First-principles data

| compound | symmetry | theory | result | experimental value |
|---|---|---|---|---|
| LaIr2Ge2 | P4/nmm | r2SCAN | mean interband ε2 from 800 to 2500 nm 32 | - |
| Bi3TaO7 | C2221 | r²SCAN shifted to the HSE06 gap+SOC | refractive index at long wavelengths 2.46; electronic permittivity 6.05; refractive index at 589 nm 2.60; birefringence at long wavelengths 0.045; birefringence at 589 nm 0.051; Abbe number 13 | - |
| HfNiIr2 | P4/mmm | r2SCAN | states at the Fermi level 0.64 per eV per atom | - |
| Y2NiIrIn4 | Amm2 | r2SCAN | elastic constant (C44) 33.3 GPa; elastic constant (C55) 53.9 GPa; elastic constant (C66) 80.1 GPa | - |
| Cu2Zn(PO4)(OH)3·2H2O | P21/c | r²SCAN+U | field gradient Vzz (Zn) -1.78 ×10²¹ V/m²; field gradient's asymmetry (Zn) 0.52; quadrupole coupling size (Zn) 5.26 MHz; highest NQR line (Zn) 1.51 MHz; field gradient Vzz (P) -0.54 ×10²¹ V/m²; field gradient's asymmetry (P) 0.30 | - |
| Ti2TaPtN | P4/mmm | r2SCAN | field gradient Vzz (Ti) -7.17 ×10²¹ V/m²; field gradient's asymmetry (Ti) 0.36; quadrupole coupling size (Ti) 42.8 MHz; highest NQR line (Ti) 9.06 MHz; field gradient Vzz (Ta) -31.6 ×10²¹ V/m²; field gradient's asymmetry (Ta) 0.00 | - |
| BaPtTeO6 | P312 | r2SCAN | gap slope with pressure 27.8 meV/GPa; calculated gap slope with log volume -2.70 eV; calculated least direct gap slope with log volume -2.97 eV; hydrostatic bulk modulus 97.3 GPa | - |
| K5H3F2 | C2/m | HSE06 | calculated least direct gap 5.21 eV; calculated band gap with spin-orbit coupling 5.02 eV | - |
| CsYNiCl6 | P312 | r²SCAN+U+rVV10 shifted to the HSE06 gap | refractive index at 589 nm (across c) 1.69; refractive index at 589 nm (along c) 1.68 | - |
| KNaCuP2O7 | P21/c | r2SCAN | bulk over shear modulus 1.89; longitudinal sound speed 4.90 km/s; transverse sound speed 2.73 km/s; mean sound speed 3.04 km/s; Debye temperature 378 K; minimum lattice thermal conductivity 1.0 W/(m K) | - |
| guanajuatite (Bi2Se3) | - | r²SCAN+rVV10 | electron mass within layers 0.39 m_e; electron density of states mass 0.98 m_e; effective density of conduction states at 300 K 2.4e+19 per cm³; distance to the next conduction band 0.04 eV; hole mass 1.0 m_e; hole mass within layers 0.76 m_e | Bi2Se3 (R-3m): hole mass = 0.12 m_e |
| Ni5Sb | Cmmm | r2SCAN | absorption of a small sphere in water (400 to 700 nm) 20 μm²/μm³; absorption of a small sphere in water (700 to 1350 nm) 4.3 μm²/μm³ | - |
| YPt2In5 | Immm | r2SCAN | plasma frequency 4.37 eV; rms Fermi velocity 6.70 ×10⁵ m/s; resistivity times mean free path 18.9 ×10⁻¹⁶ Ω m²; lowest plasma frequency 3.93 eV; highest plasma frequency 4.93 eV; resistivity times mean free path along best axis 15.6 ×10⁻¹⁶ Ω m² | - |
| Zr4GeP | P4/mcc | r2SCAN | mean Bader basin volume (Zr) 18.3 Å³; mean Bader basin volume (Ge) 21.9 Å³; mean Bader basin volume (P) 20.3 Å³ | - |
| Sc3AlSe6 | Cmc21 | r2SCAN | mean Bader basin volume (Sc) 11.3 Å³; mean Bader basin volume (Al) 6.3 Å³; mean Bader basin volume (Se) 31.7 Å³ | - |
| Sr2In2Sn3 | C2/m | r2SCAN | volume 30.4 Å³ per atom | - |